Computed values

According to DFT-HSE06, C20H13BrO5 (space group P-1) has a calculated Eg of 2.21 eV.
At the DFT-r2SCAN level, Ba8RhPd2Pt (space group Cmmm) shows a calculated Eg of 0.00 eV.
According to DFT-HSE06, RbAlMo2O8 (space group P-3m1) has a calculated Eg of 5.43 eV.
At the DFT-HSE06 level, Nb2TeO8 (space group C2/m) shows a calculated Eg of 3.90 eV.